Simulation summary

* Y4N2SeS2 in C2/m: r2SCAN meta-GGA first-neighbor distance r(Y–N) 2.15 Å, first-neighbor distance r(Y–S) 2.72 Å, first-neighbor distance r(Y–Se) 2.88 Å
* Bi4MgS7 in Cm: r2SCAN+rVV10 first-neighbor distance r(Mg–S) 2.51 Å, first-neighbor distance r(Bi–S) 2.63 Å
* GeS5Sr4 in I4: r2SCAN+rVV10 first-neighbor distance r(Ge–S) 2.36 Å, first-neighbor distance r(Sr–S) 2.96 Å
* HgSbP in P3m1: r2SCAN+rVV10 first-neighbor distance r(Sb–P) 2.65 Å, first-neighbor distance r(Hg–P) 2.93 Å